Calculated properties

| Crystal | Symmetry | System | Functional | Remark | Result |
|---|---|---|---|---|---|
| orthorhombic Ta₂VC₃ | Immm | - | PET-OMat-S (machine-learned potential) | without LO-TO splitting | highest-frequency Γ mode without LO–TO splitting 688 cm⁻¹ |
| rhombohedral Al₃InAsSb₃(112̄0) surface | R3m | 4.3 Å film | HSEsol | - | calculated electronic band gap 1.36 eV |
| V₂F₃Br₃ | - | atomically thin sheet | WC | - | maximum atom-resolved spin moment 1.989 μB |
| YSc2N3 | Cmcm | (001) surface, 9.3 Å film | PBE | - | specific surface energy 0.96 J/m2 |
| monoclinic NaLi₃C₂O₆ | C2/m | - | PBE | - | volume per atom 11.5 Å³ per atom |
| rhombohedral InCu₃O₂(0001) surface | R3̄m | 13.0 Å film | PBEsol | - | calculated lowest direct bandgap 0.263 eV |
| rhombohedral Ga₄PAs₃(112̄0) surface | R3m | 4.0 Å film | PBE | - | average nearest-neighbor distance ⟨d_NN⟩ 2.389 angstrom; film thickness t from the outermost nuclear positions 2.594 angstrom; separation of the closest pair of atoms 2.312 angstrom |
| orthorhombic InNa₃O₂ | Pmmm | neutral oxygen monovacancy (next to 2 In and 4 Na), 24-atom cell | r2SCAN | - | density of electronic states g(E) within roughly 0.4 eV on either side of the Fermi level 0.225 states/eV per atom |
| monoclinic LaAsO₃(001) surface | P2₁/m | 12.1 Å film | PBEsol | - | CBM depth below vacuum 2.46 eV |
| zircon-type yttrium orthoarsenate | - | - | PBEsol | - | calculated largest energy gap near the Fermi level 3.749 eV; calculated gap between the highest occupied and lowest unoccupied levels 3.749 eV |
| monoclinic Hf₄Zr₂C₃N₃ | Cm | substitutional boron on the carbon site (site 2 of 3), 8.33% B | PBE | - | density of electronic states g(E) within roughly 0.4 eV on either side of the Fermi level 0.214 states/eV per atom |
| zeta′-Au₅Sn | - | substitutional cadmium on the tin site, 1 in 4 | r2SCAN | doubtful | density of electronic states g(E) within roughly 0.4 eV on either side of the Fermi level 0.302 states/eV per atom |
| cubic NbRu₂Al | Fm3̄m | substitutional tantalum on the niobium site, 1 in 8 | MS2 | doubtful: it includes the strain energy of another functional's geometry | substitutional energy -0.38 eV |
| In2PSb | P3m1 | (11-20) surface, 8.7 Å film | PW91 | - | ionization potential 4.87 eV |
| orthorhombic HfTi₃N₂ | Amm2 | substitutional tin on the titanium site (site 2 of 2), 8.33% Sn | rev-vdW-DF2 | - | density of electronic states g(E) within roughly 0.4 eV on either side of the Fermi level 0.536 states/eV per atom |
| Y2Sc5InN8 | Cmmm | Zr substituting for Y (site 2 of 2), 25% Zr | r2SCAN | - | lattice parameter along the a axis 6.543 angstrom; cell parameter along the b axis 9.198 angstrom; length of lattice vector c 6.532 angstrom; mean dopant–neighbour distance over the 6 closest atoms 2.232 angstrom; ΔV/V (per-atom volumes) -1.563 % |
| trigonal AgCuCl₂ | P3m1 | - | SevenNet-0 (machine-learned potential) | without LO-TO splitting | highest-frequency Γ mode without LO–TO splitting 253 cm⁻¹ |
| monoclinic Ta₂NbC₃(100) surface | C2/m | 13.3 Å film | PBEsol | - | average nearest-neighbor distance ⟨d_NN⟩ 2.161 angstrom; film thickness t from the outermost nuclear positions 11.20 angstrom; separation of the closest pair of atoms 2.066 angstrom |
| CuSe2 | Pnnm | (001) surface, 9.5 Å film | PBE | - | average nearest-neighbor distance ⟨d_NN⟩ 2.410 angstrom; film thickness t from the outermost nuclear positions 7.688 angstrom; separation of the closest pair of atoms 2.371 angstrom |
| monoclinic In₂S₂Se | C2 | - | PBE | - | formation energy -0.51 eV per atom |
| Pt2GeSi | P4mm | - | PBEsol | - | density of electronic states g(E) within roughly 0.2 eV on either side of the Fermi level 0.160 states/eV per atom; Fermi velocity averaged over the Fermi surface 7.896 10⁵ m/s; G_VRH 69.66 GPa; Hill-averaged Young's modulus 185.4 GPa; c11 218.7 GPa; c12 158.7 GPa |
| zinc-blende carborundum(110) surface | - | 4.6 Å film, hydrogen-capped | PBEsol | - | ionization potential 5.23 eV |
| trigonal CdHg₂S₃ | P3m1 | substitutional copper on the cadmium site, 1 in 4 | PBE | doubtful: the moment doesn't fit the electron count, so bands are partly filled on this k-mesh | total spin moment per cell 0.649 μB; maximum atom-resolved spin moment 0.184 μB |
| Bi₂InSbTe₆ | - | atomically thin sheet | PBEsol | doubtful | CBM depth below vacuum 4.76 eV |